According to DFT-PBEsol, GaAl2N2P [Cm] (+2.4% biaxial strain in the (100) plane) has a lowest zone-centre optic mode frequency (negative when imaginary) of 150.9 1/cm, a directionally averaged lattice thermal conductivity κ_L at room temperature of 35.24 W m-1 K-1 and a κ_l,avg (300 K, no isotope scattering) of 36.15 W m-1 K-1.

At the rev-vdW-DF2 level, 2H-WSe2 [P6_3/mmc, #194] (+2.25% biaxial strain parallel to (0001)) shows a lowest zone-centre optic mode frequency (negative when imaginary) of 21.89 1/cm.

According to rVV10, tetragonal F [I4/m, #87] has a lowest zone-centre optic mode frequency (negative when imaginary) of -65.96 1/cm.

According to PBEsol+D4, rhombohedral KAlSbH [R3m, #160] has a lowest zone-centre optic mode frequency (negative when imaginary) of 89.57 1/cm, a relative permittivity ε_r (electronic contribution, averaged over directions) of 7.016, a directionally averaged long-wavelength refractive index of 2.649 and a double refraction (n_e − n_o) of -0.669.

According to HSE06+D3(BJ), InSeH [P1] has a lowest zone-centre optic mode frequency (negative when imaginary) of 39.87 1/cm.

According to DFT (LDA), AgCu2Ga [P4/mmm] (on the lattice of RhCu2Ga) (remark: doubtful: differences from other cells or methods may come from unequal k-meshes, smearings or other settings) has a lowest zone-centre optic mode frequency (negative when imaginary) of 114.6 1/cm.

At the DFT-r2SCAN level, monoclinic FePTe [P2_1/c, #14] shows a lowest zone-centre optic mode frequency (negative when imaginary) of 113.7 1/cm.

According to DFT-r2SCAN, monoclinic K2CaCd2Te4 [C2/m, #12] has a lowest zone-centre optic mode frequency (negative when imaginary) of 41.38 1/cm, a relative permittivity ε_r (electronic contribution, averaged over directions) of 5.432 and a directionally averaged long-wavelength refractive index of 2.331.

According to DFT-PBEsol, tetragonal BeZnS2 [P-4m2, #115] (+1.5% [001] uniaxial strain) has a lowest zone-centre optic mode frequency (negative when imaginary) of 144.3 1/cm, a directionally averaged lattice thermal conductivity κ_L at room temperature of 28.90 W m-1 K-1, a κ_ph(300 K) perpendicular to the c axis of 32.46 W m-1 K-1, a κ_L along the c axis at room temperature of 21.77 W m-1 K-1 and a κ_l,avg (300 K, no isotope scattering) of 32.15 W m-1 K-1.

According to PET-OMat-S+D3(BJ) (machine-learned potential), rhombohedral CaAgSeI [R-3m, #166] (lattice parameters set to CaAgTeI values) has a lowest zone-centre optic mode frequency (negative when imaginary) of 15.87 1/cm.

At the DFT-HSE06 level, wurtzite InP (-1.6% [11-20] uniaxial strain) shows a lowest zone-centre optic mode frequency (negative when imaginary) of 55.16 1/cm.

According to SevenNet-l3i5 (machine-learned potential), rhombohedral VCrO2 [R-3m, #166] (lattice parameters set to VMoO2 values) has a lowest zone-centre optic mode frequency (negative when imaginary) of -159.7 1/cm.

At the DFT-PBEsol level, K2O [Pnma] shows a lowest zone-centre optic mode frequency (negative when imaginary) of 61.68 1/cm.

According to SevenNet-l3i5 (machine-learned potential), rhombohedral Zr2B [R3m, #160] has a lowest zone-centre optic mode frequency (negative when imaginary) of 57.59 1/cm.

According to DFT-PBEsol, NbPd6Ga [P4/mmm] has a lowest zone-centre optic mode frequency (negative when imaginary) of 103.1 1/cm, a phonon-limited basal-plane resistivity at room temperature of 25.68 micro-ohm cm, an e-ph resistivity at room temperature (I ∥ c) of 26.79 micro-ohm cm, an EPC constant λ of 0.124 and a mean free path of electrons at room temperature of 19.33 nm.

At the PET-OMat-S+D3(BJ) (machine-learned potential) level, cubic CH4 [I-43m, #217] (pressure: 1 GPa) shows a lowest zone-centre optic mode frequency (negative when imaginary) of 221.8 1/cm.

According to DFT-HSE06, orthorhombic NbGa [Cmcm, #63] has a lowest zone-centre optic mode frequency (negative when imaginary) of 89.63 1/cm.

At the DFT-PBEsol level, trigonal Cd5HgS4Se2 [P-3m1, #164] shows a lowest zone-centre optic mode frequency (negative when imaginary) of -97.59 1/cm.

At the rVV10 level, BiSI [P21/m] (on the lattice of BiSBr) shows a lowest zone-centre optic mode frequency (negative when imaginary) of 45.81 1/cm.

According to PET-OMAD-S (machine-learned potential), rhombohedral Ba2AuO2I [R-3m, #166] has a lowest zone-centre optic mode frequency (negative when imaginary) of 35.66 1/cm, a directionally averaged lattice thermal conductivity κ_L at room temperature of 1.795 W m-1 K-1, a κ_ph(300 K) perpendicular to the c axis of 1.922 W m-1 K-1, a κ_L along the c axis at room temperature of 1.542 W m-1 K-1 and a κ_l,avg (300 K, no isotope scattering) of 1.797 W m-1 K-1.

At the DFT-PBEsol level, PtPbBiO6 [P312] shows a lowest zone-centre optic mode frequency (negative when imaginary) of 66.56 1/cm.

According to PBEsol+D3, orthorhombic Cd3ZnTe3S [Pmm2, #25] has a lowest zone-centre optic mode frequency (negative when imaginary) of 15.61 1/cm.

At the DFT-r2SCAN level, monoclinic Al2SSe2 [Cc, #9] (+2% (010) biaxial strain, out-of-plane dimension fixed) shows a lowest zone-centre optic mode frequency (negative when imaginary) of 72.79 1/cm, a relative permittivity ε_r (electronic contribution, averaged over directions) of 4.864 and a directionally averaged long-wavelength refractive index of 2.205.

At the DFT-r2SCAN level, trigonal Sc3In2GaN6 [P-3m1, #164] shows a lowest zone-centre optic mode frequency (negative when imaginary) of 72.24 1/cm, a directionally averaged lattice thermal conductivity κ_L at room temperature of 6.490 W m-1 K-1, a κ_ph(300 K) perpendicular to the c axis of 7.513 W m-1 K-1, a κ_L along the c axis at room temperature of 4.443 W m-1 K-1 and a κ_l,avg (300 K, no isotope scattering) of 6.502 W m-1 K-1.

According to PET-OMAD-S (machine-learned potential), rhombohedral Ba2AsI [R-3m, #166] has a lowest zone-centre optic mode frequency (negative when imaginary) of 52.25 1/cm, a directionally averaged lattice thermal conductivity κ_L at room temperature of 1.072 W m-1 K-1, a κ_ph(300 K) perpendicular to the c axis of 1.237 W m-1 K-1, a κ_L along the c axis at room temperature of 0.742 W m-1 K-1 and a κ_l,avg (300 K, no isotope scattering) of 1.073 W m-1 K-1.

According to DFT-HSE06, stannite Cu2ZnGeS4 [I-42m, #121] (-1.5% biaxial strain parallel to (001)) has a lowest zone-centre optic mode frequency (negative when imaginary) of 81.84 1/cm.

At the MACE-MPA-0 (machine-learned potential) level, cubic ScMnNiPt [F-43m, #216] (lattice parameters set to ScMnRhPt values) shows a lowest zone-centre optic mode frequency (negative when imaginary) of 77.31 1/cm.

At the PET-OMAD-S (machine-learned potential) level, orthorhombic TiNb2B4 [Immm, #71] shows a lowest zone-centre optic mode frequency (negative when imaginary) of 180.0 1/cm.

At the DFT-HSE06 level, W3Ta8Mo [Immm] (at 16 GPa) shows a lowest zone-centre optic mode frequency (negative when imaginary) of 110.5 1/cm.

According to DFT-PBEsol, tetragonal LuScZnIn [I4/mmm, #139] (-1.5% biaxial strain parallel to (110)) has a lowest zone-centre optic mode frequency (negative when imaginary) of 68.40 1/cm.

At the DFT-r2SCAN level, trigonal SnGeC [P3m1, #156] shows a lowest zone-centre optic mode frequency (negative when imaginary) of -403.4 1/cm.

According to DFT-HSE06, tetragonal Sr2Mn2OS2F2 [I4/mmm, #139] has a lowest zone-centre optic mode frequency (negative when imaginary) of 59.15 1/cm.